Compound, Space group, Case, Functional, Remark, Result
infinite-layer CuCaO2, -, "copper-site cadmium (CdCu), 25% Cd", MS-PBEl, -, D(E) averaged from about 0.4 eV below to about 0.4 eV above EF 0.138 states/eV per atom
3R-AlCuO2, -, "copper-site lead (PbCu), 6.25% Pb", r2SCAN, -, theoretical widest band gap in the vicinity of the Fermi level 1.287 eV; theoretical gap between the highest occupied and lowest unoccupied levels 0.000 eV
In4Pd3Pt, R-3m, "neutral platinum vacancy (VPt), 32-atom cell, from the pure elements", r2SCAN-L, doubtful: it includes the strain energy of another functional's geometry, formation enthalpy 0.9 eV
Hf2Pt2Se3Te5, Cm, -, r2SCAN+rVV10, -, lattice constant a 25.21 angstrom; unit cell dimension b 3.887 angstrom; c-axis lattice parameter 6.724 angstrom; conventional-cell β 105.3 degrees
PbSe2, I4/mcm, "lead-site titanium (TiPb), 1 in 8", HSE06, -, theoretical widest band gap in the vicinity of the Fermi level 0.335 eV; theoretical gap between the highest occupied and lowest unoccupied levels 0.000 eV
Ga3In2P3S3, Pm, "neutral phosphorus vacancy (VP) (next to 4 Ga), 33-atom cell", r2SCAN, doubtful, cell spin magnetic moment 0.333 μ_B; maximum local spin moment 0.084 μ_B
SnAg4La, F-43m, "tin-site lead (PbSn), 12.5% Pb", BEEF-vdW, -, D(E) averaged from about 0.4 eV below to about 0.4 eV above EF 0.564 states/eV per atom
In2CuPSe2 (100), I-4m2, 8.2 Å film, r2SCAN, -, mean NN distance 2.465 angstrom; film thickness (nucleus to nucleus) 7.012 angstrom; minimum interatomic distance 2.343 angstrom
MoO2, Fm-3m, "(110) surface, 8.7 Å film", LDA, -, magnetic moment 0.4 μ_B/atom
Ta2Mo4RuIr, Pmmm, -, LDA, -, D(E) averaged from about 0.4 eV below to about 0.4 eV above EF 0.989 states/eV per atom
CoPSe, P213, -, HSEsol, -, theoretical band gap Eg 1.6 eV
BC8 Si, -, -, r2SCAN, -, theoretical gap between the highest occupied and lowest unoccupied levels 0.000 eV